{"formula": "Cu2AlGaS4", "sg": "I-4", "case": "biaxial ε_∥ = -1%, (001) plane", "xc": "PBE+D3", "mean electron effective mass [m_e]": 0.18}
{"formula": "NaAgH2O2", "sg": "P21212", "case": "+3% uniaxial strain along [100], other dimensions held", "xc": "GGA-PBE", "mean electron effective mass [m_e]": 1.46}
{"formula": "KNaI2", "sg": "R-3m", "xc": "r²SCAN", "mean electron effective mass [m_e]": 0.31}
{"formula": "TiO2 (titanium dioxide)", "sg": "P6222", "case": "biaxial ε_∥ = +1%, (10-10) plane", "xc": "optB88-vdW", "mean electron effective mass [m_e]": 1.21, "experimental value": "unstrained TiO2 (anatase, I41/amd): electron mass = 1 m_e (single crystal)"}
{"formula": "GeSi6C7", "sg": "R3m", "case": "+1% uniaxial strain parallel to [11-20]", "xc": "GFN1-xTB (tight binding)", "mean electron effective mass [m_e]": 0.52}
{"formula": "beta-quartz silica", "case": "biaxial ε_∥ = -1%, (10-10) plane", "xc": "r²SCAN", "mean electron effective mass [m_e]": 0.53, "experimental value": "SiO2 (amorphous): electron mass = 0.5 m_e (film, tunnelling effective mass, thermally grown thin oxide, Fowler-Nordheim tunnelling)"}
{"formula": "BaPbZr2O6", "sg": "Amm2", "xc": "GGA-PBEsol", "mean electron effective mass [m_e]": 0.62}
{"formula": "MgHg3Zn2S6", "sg": "P3m1", "xc": "GGA-PBE", "mean electron effective mass [m_e]": 0.07}
{"formula": "wurtzite gallium phosphide", "sg": "P63mc", "case": "+1.6% uniaxial strain parallel to [11-20]", "xc": "r2SCAN+D4", "mean electron effective mass [m_e]": 0.33, "experimental value": "unstrained GaP (F-43m): electron mass = 0.34 m_e (minimum on [100] axis, liquid-helium temperature)"}
{"formula": "Sn2GeSiO8", "sg": "C2", "xc": "GGA-PBE", "mean electron effective mass [m_e]": 0.52}
{"formula": "ordered GaP0.75As0.25", "sg": "Cm", "xc": "r2SCAN+D3(BJ)", "remark": "doubtful", "mean electron effective mass [m_e]": 0.28}
{"formula": "Zn2GeSiN4", "sg": "Pc", "case": "-0.5% uniaxial strain along [001]", "xc": "GGA-PBE", "mean electron effective mass [m_e]": 0.25}